Calculated properties

Q: What does HISS give for complex of one oxygen vacancy and 2 hydrogen atoms near the a-ZrO$_{2}$/a-SiO$_{2}$ interface (a-ZrO$_{2}$ side of interface 1, d = 0.3 Å) (remark: one site in one model; a lower structure may be missing; the passivant doesn't stay bonded at the defect; a nearby site is lower; a lower state of another sort isn't counted; an unsure charge correction; not checked against measurements)?
A: The passivation reaction energy (negative if exothermic) exchanging atoms with H2 molecules (Fermi level at mid-gap of amorphous ZrO2) is -0.89 eV.

Q: What does DFT (r2SCAN) give for C on Si's site with added H near the interface of nitrided SiO2 on the polar faces of 4H-SiC (interface 1, nitrided SiO$_{2}$ against the Si face ((0001)) of 4H-SiC, 5.8 Å into the 4H-SiC) (remark: one site in one model; not checked against measurements)?
A: The passivation reaction energy (negative if exothermic) exchanging atoms with H2 molecules (Fermi level at mid-gap of 4H-SiC) is 0.15 eV.

Task: estimate the HISS result for W on Ga's site with added H near the interface of amorphous SiO2 on β-Ga2O3(-201) (2.6 Å into β-Ga$_{2}$O$_{3}$ from interface 1) (remark: one site in one model; not checked against measurements).
Answer: passivation reaction energy (negative if exothermic) exchanging atoms with H2 molecules (Fermi level at mid-gap of β-Ga2O3) -0.37 eV

Task: estimate the hybrid DFT (HSE06) result for a Ga vacancy with added 3 H near the interface of Al2O3 on As-terminated In0.5Ga0.5As(001) (d = 5.4 Å into In$_{0.5}$Ga$_{0.5}$As, interface 1: upper As-term. In$_{0.5}$Ga$_{0.5}$As(001)/Al$_{2}$O$_{3}$) (remark: one site in one model; the defect moves or rebonds away from this site; not checked against measurements).
Answer: passivation reaction energy (negative if exothermic) exchanging atoms with H2 molecules (Fermi level at mid-gap of In0.5Ga0.5As) -0.99 eV

Task: estimate the HISS result for an O vacancy with added H near the interface of Si4O5N2 on Si(001) (1.5 Å into the amorphous Si4O5N2 from interface 1) (remark: one site in one model; the passivant doesn't stay bonded at the defect; not checked against measurements).
Answer: passivation reaction energy (negative if exothermic) exchanging atoms with H2 molecules (Fermi level at mid-gap of Si) 0.27 eV

Q: What does HISS give for an O vacancy with added H near the interface of HfO2 on Si(001) (2.7 Å into the amorphous HfO2 from interface 1, the upper (001) face of Si against HfO2) (remark: one site in one model; a nearby site is lower; a lower state of another sort isn't counted; a lower structure may be missing; not checked against measurements)?
A: The passivation reaction energy (negative if exothermic) exchanging atoms with H2 molecules (Fermi level at mid-gap of Si) is -0.26 eV.

Task: estimate the HISS result for an O dangling bond (backed by one Ge) with added H near the interface of GeO2 on Ge(111) (a-GeO$_{2}$ side of interface 2, d = 5.3 Å) (remark: one site in one model; a lower structure may be missing; not checked against measurements).
Answer: passivation reaction energy (negative if exothermic) exchanging atoms with H2 molecules (Fermi level at mid-gap of Ge) -2.47 eV

Task: estimate the DFT (r2SCAN) result for an interfacial N dangling bond backed by two Ga and one Al, with H added, in Si$_{3}$N$_{4}$ on the polar faces of Al$_{0.25}$Ga$_{0.75}$N (at a depth of 1.1 Å in Al$_{0.25}$Ga$_{0.75}$N, measured from interface 2 between its N face (000$\bar{1}$) and Si$_{3}$N$_{4}$) (remark: one site in one model; a lower structure may be missing; not checked against measurements).
Answer: passivation reaction energy (negative if exothermic) exchanging atoms with H2 molecules (Fermi level at mid-gap of Al0.25Ga0.75N) -2.11 eV